First-principles data

Within DFT (r2SCAN), Bi2SrK (space group P4/mmm) is found to have an E_f of -0.7 eV atom⁻¹.
Within DFT (r2SCAN), NbTi2Si (space group Cmcm) is found to have an E_f of -0.5 eV atom⁻¹.
ordered Bi2Te2.5S0.5 (space group R-3m) was studied in rev-vdW-DF2, where its E_f equals -0.3 eV atom⁻¹.
Measurements on Ca3Al2O6 (Pa-3) find a formation enthalpy of -3559 kJ/mol, or -3.353 eV/atom (298 K). Within hybrid DFT (HSE06), C3A (space group R-3) is found to have an E_f of -3.1 eV atom⁻¹.
BaLa2O4 (space group Pnma) was studied in r2SCAN+rVV10, where its E_f equals -3.5 eV atom⁻¹.
Within DFT (r2SCAN), CdGeN2 (space group Pna21) is found to have an E_f of -0.1 eV atom⁻¹.
In the lab, BaO2 (I4/mmm) shows a formation enthalpy of -629.7 kJ/mol, or -2.175 eV/atom (298 K). CaC2-type barium dioxide was studied in r2SCAN+rVV10, where its E_f equals -2.2 eV atom⁻¹.
Within hybrid DFT (HSE06), Al11Sr8TlO24Se2 (space group P-4) is found to have an E_f of -2.9 eV atom⁻¹.
Within DFT (r2SCAN), Al4FeMn3 (space group P4/mmm) is found to have an E_f of -0.3 eV atom⁻¹.
Within DFT (r2SCAN), RhNi3Ge8 (space group Pm-3m) is found to have an E_f of -0.2 eV atom⁻¹.
Within DFT (r2SCAN), GaInMgS4 (space group I-4) is found to have an E_f of -1.0 eV atom⁻¹.
Within r2SCAN+U, Ni3Zn4CdMg24O32 (space group I4/mmm) is found to have an E_f of -2.6 eV atom⁻¹.
Within DFT (r2SCAN), Y3ZrN4 (space group Cmmm) is found to have an E_f of -2.0 eV atom⁻¹.
Within DFT (r2SCAN), Pd3Nb2Se8 (space group Pbam) is found to have an E_f of -0.7 eV atom⁻¹.
Mo8ScY7F48 (space group R-3) was studied in r2SCAN+U, where its E_f equals -3.6 eV atom⁻¹.
Within DFT-PBEsol, Mo2Y2C3 (space group C2/m) is found to have an E_f of -0.4 eV atom⁻¹.